Calculated properties

When the recoil ejection of Ga from the surface of rearranged form of bare β-Ga2O3(010) (kick 25° from the outward normal at a random open azimuth to the Ga atom, which has 4 Ga-O bonds to the surface and lies 0.29 Å below the highest atom, 1.37 nm² cell at 0 K, one trajectory after a recoil of 15.52 eV) is calculated with r2SCAN molecular dynamics, the vertical rise Δz of Ga at 82.35 fs is 3.51 Å, the vertical rise Δz of Ga at 99.75 fs is 4.04 Å, the vertical rise Δz of Ga at 118.31 fs is 4.55 Å and the vertical rise Δz of Ga at 137.75 fs is 5.06 Å.